Formula, Symmetry, Case, Functional, Remark, Formation energy [eV]
Pb2SSe, P4/mmm, "neutral Se vacancy, 32-atom cell, from the pure elements", DFT (LDA), -, 2.04
Ge₂HfTiO₆, R3m, "neutral Ge vacancy (VGe) (site 2 of 2), 40-atom cell, from the pure elements", optB86b-vdW, doubtful: it includes the strain energy of another functional's geometry, 1.97
Pt₂Pd intermetallic, I4/mmm, "neutral Pd vacancy (VPd), 27-atom cell, Pd-rich", optB88-vdW, doubtful: it includes the strain energy of another functional's geometry, 0.87
Hf₃TiS₄Se₄, P-3m1, "neutral Se vacancy (VSe) (next to 3 Hf), 36-atom cell, from the pure elements", r²SCAN+D3(BJ), -, 4.00
Cu7BiO12, Im-3, "neutral Bi-on-Cu antisite (4-fold site), 40-atom cell, from the pure elements", DFT-HSE06, doubtful: it includes the strain energy of another functional's geometry, -1.12
CdHg₄S₂Se₃, Imm2, "neutral native Hg interstitial (Hgᵢ), 30-atom cell, from the pure elements", DFT-r2SCAN, -, 1.77
Sr2Zn7In, P-4m2, "neutral Sr vacancy, 30-atom cell, from the pure elements", DFT-PBEsol, -, 3.19
Ge₅Si₇, P2, "neutral interstitial Li atom (Liᵢ), 48-atom cell, Ge-rich", MACE-MPA-0 (machine-learned potential), -, 0.04